At the HSE06 level, tetragonal zircon BiVO₄ shows a calculated E_gap of 3.87 eV.
According to r2SCAN, zirconium zinc germanide (ZrZnGe₂) (#123) has a net spin moment of 0.00 μB/atom.
According to HSE06, thulium silver sulfide (TmAgS₂) (#109) (remark: 4f levels left out) has a calculated lowest direct bandgap of 3.15 eV.
At the r2SCAN level, the Zr-Rh-Cu compound ZrRh₂Cu (#123) shows a root-mean-square band velocity at E_F of 3.90 10⁵ m/s, a Drude plasma frequency for E ∥ a of 4.61 eV, a Drude plasma frequency for E ∥ b of 4.61 eV and a plasma energy along the c direction of 3.75 eV.
According to the study of a defect in DD-RSH-CAM (with r2SCAN's lattice and size correction), hydrogen in an interstitial position (Hᵢ) in monoclinic Ga₂O₃ has a DD-RSH-CAM acceptor ionisation energy of the defect, measured from the valence band edge of 5.56 eV, a deepest defect level from the nearest band edge (DD-RSH-CAM) of 0.17 eV, a DD-RSH-CAM donor level of H_i below the conduction band minimum of 0.17 eV and a formation energy of interstitial H⁺ with the Fermi level at the valence band maximum (DD-RSH-CAM, H₂ gas reference) of -3.50 eV.
At the r2SCAN level, the (110) surface of Ir-Ga compound Ir₂Ga₅ (#15) shows a surface formation energy of 1.11 J/m².
According to r2SCAN, ruthenium indium boride (Ru₁₅InB₂₄) (#156) has a shear modulus of 163 GPa and a Young's modulus of 414 GPa.
According to RPBE, praseodymium rhodium phosphide (PrRh₂P₂) (#129) (remark: −0.75 eV on another face) has a RPBE adsorption energy of H relative to that of N of -0.199 eV.